Calculated properties

Calculations on Si-terminated fluorite NiSi2(111) with an ordered adlayer of one O atom per primitive surface cell (as-cut d12 = 0.78 Å, second layer (Ni), 1x1 surface unit cell) with r²SCAN (remark: the layer's order was imposed) yield a d(Ni–O), mean over bonds between added atoms and substrate of 2.05 Å and a d(Si–O), mean over bonds between added atoms and substrate of 1.59 Å.